PBEsol run on MoTiSrBa₂O₈ [R3m] (remark: doubtful: the cell and its end members may not have kept one structure) finished: mixing enthalpy with respect to R3m Ba₃TiMoO₈ and R3m Sr₃TiMoO₈ = 13.89 meV atom⁻¹